According to r²SCAN+rVV10, Pb2LaCl2F5 (I4/mmm) has a density of 7.11 g/cm³ and a cohesive energy of 4.76 eV/atom.
At the r²SCAN level, Ga18GdB5N24 (P1) shows a bulk modulus of 179 GPa.
At the r²SCAN level, the francium ruthenium phosphide FrRu2P2 (Amm2) shows a density of 6.48 g/cm³, an energy above competing phases of 54 meV/atom and a states at Fermi level of 0.41 per eV per atom.
According to r²SCAN, the (10-12) surface of Ti9C4O2 (P-3c1) has a work function of 3.21 eV.
According to r²SCAN+rVV10, Nb3VO22S4 (P-1) has a net moment of 0.00 μB/atom.
At the r²SCAN level, the (100) facet of palladium arsenide Pd3As (P4_2/n) shows an adsorption energy of whole H2 in r2SCAN of -0.48 eV.
At the a learned potential, on a structure that the potential relaxed and DFT didn't level, the tantalum carbide Ta19C20 (P4/m) shows a volume by a learned potential, on a structure that it relaxed and DFT didn't of 11.21 Å³ per atom, a formation energy by a learned potential, on a structure that it relaxed and DFT didn't of -0.649 eV per atom and an energy above rivals by a learned potential, on a structure that it relaxed and DFT didn't of 69 meV per atom.
According to HSE, 9R-SiC has an energy of formation of -0.28 eV/atom. In experiments on SiC (3C, F-43m), the formation enthalpy is -62.7 kJ/mol (298 K).
According to r²SCAN, PbIn2Ti3Hf4B6N2 (P3m1) has a shear modulus of 99 GPa and a Young's modulus of 233 GPa.
According to r²SCAN, ZrTi2Co3 intermetallic (P4/mmm) has a density of 7.03 g/cm³, an energy above competing phases of 24 meV/atom, a cohesive energy of 5.21 eV/atom and a states at Fermi level of 0.53 per eV per atom.
According to BEEF-vdW, Au2InAl2Sn (P-4m2) has a calculated band gap of 0.00 eV.
According to r²SCAN, the magnesium zinc oxide Mg2ZnO3 (C2/m) has a density of 4.77 g/cm³, an energy above competing phases of 31 meV/atom and a cohesive energy of 4.73 eV/atom.